First-principles data

LDA+SOC gives TiRuFeAl [F$\bar{4}$3m] a mean density of states in a window of roughly ±0.2 eV centred on E$_F$ of 1.012 states/eV per atom, a largest atomic spin magnetic moment of 0.630 μ_B and a highest atom-resolved orbital moment m$_L$ in absolute value of 0.042 μ_B.

DFT (PBEsol) predicts that La$_6$IrCo [P$\bar{1}$] has a volume per atom of 32.3 Å³/atom.

SOGGA predicts that the (001) surface of ScPdGa [Pnma] (11.2 Å film) has a theoretical energy gap of 0.00 eV.

hybrid DFT (HSE06) gives Nb$_2$PtGa$_3$ [P6$_3$/mmc] a mean density of states in a window of roughly ±0.4 eV centred on E$_F$ of 0.277 states/eV per atom.

DFT (r2SCAN) predicts that Ca4Mg2Pd5AuAs8 [Amm2] (close pair) has a closest separation of the Au atom pair of 4.268 Å.

DFT (r2SCAN) predicts that Ba$_2$Au$_5$Ga [I4mm] has a mean density of states in a window of roughly ±0.2 eV centred on E$_F$ of 0.378 states/eV per atom.

HISS+SOC predicts that the (010) surface of Y2ScZr3N6 [C2/m] (14.7 Å film) (remark: doubtful: it includes the strain energy of another functional's geometry) has a specific surface energy of 2.61 J/m2.

DFT (PBEsol) gives a neutral P vacancy (site 1 of 4) in InAl3P4 [R3m] (32-atom cell, from the pure elements) (remark: doubtful) a defect formation enthalpy ΔH$_f$ of 2.27 eV.

HSEsol predicts that the (100) surface of TiTa2Ge2 [P4/mbm] (13.4 Å film) (remark: doubtful: it includes the strain energy of another functional's geometry) has a specific surface energy of 2.84 J/m2.

r2SCAN+SOC predicts that the (010) surface of Ca2MgSbBi [Cmc21] (8.7 Å film) (remark: doubtful: it includes the strain energy of another functional's geometry) has a specific surface energy of 0.61 J/m2.

DFT (r2SCAN) gives a neutral missing Li atom in a sheet of LiZnCl$_3$ (supercell size: 40 atoms) a thickness between the outermost atoms of 7.736 Å, a mean radial displacement of the defect's first coordination shell (positive outward) of 0.033 Å and a maximum change in position of a host atom of 0.179 Å.

WC gives Si incorporated on the Ge sublattice in TiGeO$_4$ [P2$_1$2$_1$2] (1/8 substitution) (remark: doubtful: it includes the strain energy of another functional's geometry) a substitutional energy of -3.05 eV.

WC predicts that Ag substituting for Cu in Ca2LaCu [P4mm] (1 in 8) (remark: doubtful: it includes the strain energy of another functional's geometry) has a substitutional energy of -0.46 eV.

hybrid DFT (HSE06) predicts that the TlAuI$_6$(1 0 0) surface [C2/m] (21.6 Å thin film) has a theoretical energy gap of 1.86 eV.

r2SCAN-L gives Ga$_2$AlTe$_4$ [I$\bar{4}$2m] (remark: doubtful: it relaxed to a cell whose proportions differ from the given one's by over 8%) a heat of formation of -0.36 eV per atom.

DFT (PBEsol) gives Hf3TiAu4 [Fmm2] a volume per atom of 18.3 Å³/atom.

mBEEF gives the TaPd$_2$(1 0 0) surface [Immm] (5.7 Å thin film) a mean density of states in a window of roughly ±0.2 eV centred on E$_F$ of 1.183 states/eV per atom.

DFT (PBEsol) predicts that YPd$_3$Au$_4$ [Immm] has a mean density of states in a window of roughly ±0.2 eV centred on E$_F$ of 0.411 states/eV per atom, a shear modulus (VRH average) of 41.80 GPa, a VRH Young's modulus of 115.3 GPa, an isotropic Poisson ratio (VRH) of 0.380, a polycrystalline longitudinal sound velocity of 3.826 km/s and a transverse elastic wave velocity in the polycrystal of 1.686 km/s.

PET-OMat-S (machine-learned potential) predicts that Mg incorporated on the In sublattice (next to 2 As and 2 P) in In$_5$GaP$_4$As$_2$ [P$\bar{4}$m2] (1/10 substitution) has a substitutional energy of -0.06 eV.

hybrid DFT (HSE06) gives IrNi$_2$RuCu$_2$ [C2/m] a mean density of states in a window of roughly ±0.4 eV centred on E$_F$ of 0.637 states/eV per atom and a mixing energy relative to IrNi$_3$Cu$_2$ and IrRu$_3$Cu$_2$ in the P$\bar{3}$m1 structure of 164.7 meV/atom.

DFT (r2SCAN) gives the Ba$_2$Zn$_2$PAsO(0 1 0) surface [Cm] (10.1 Å thin film) an average nearest-neighbour interatomic distance of 2.308 Å, a vertical distance between the film's topmost and bottommost nuclei of 8.723 Å and a shortest interatomic distance d$_{min}$ of 1.941 Å.

DFT (r2SCAN) predicts that a neutral missing Ru atom in Ti$_2$MoRu [P4/mmm] (supercell size: 32 atoms) has a mean radial displacement of the defect's first coordination shell (positive outward) of -0.027 Å and a maximum change in position of a host atom of 0.038 Å.

AM05 predicts that VIr$_3$ [P6$_3$/mmc] has a mean density of states in a window of roughly ±0.4 eV centred on E$_F$ of 0.485 states/eV per atom.

r2SCAN+D3(BJ) predicts that a neutral missing Pt atom (site 2 of 3) in SnPt$_3$Se$_8$ [P2/m] (24-atom cell, chemical potentials of the pure elements) (remark: doubtful: the cell, or its vacuum, may be too small for this result) has a defect formation enthalpy ΔH$_f$ of 3.68 eV.